First-principles data

PBE predicts that hexagonal FeTaGe in P-62m (spins ferromagnetic) has a net magnetization of 0.00 Bohr magnetons per atom.
r2SCAN predicts that tetragonal VCaLi2F8 in I-4 has a net magnetization of 0.08 Bohr magnetons per atom.